crystal  system  method  remark  adsorbate-induced vacuum level shift relative to the adsorbate-free surface [eV]
(101)-oriented α-cristobalite SiO2 with a single-silanol surface concentration of 4.9 × 10¹⁴ cm⁻²  adsorbed product of the step O-Y(C5H5)2* + O3 → O-Y(C5H5)(C5H5O3)* (earlier: YCp3 binds at O-H and loses Cp as CpH), areal coverage of 0.61 per square nanometer  r2SCAN on r2SCAN+rVV10 geometries  the product may have lower forms  -0.09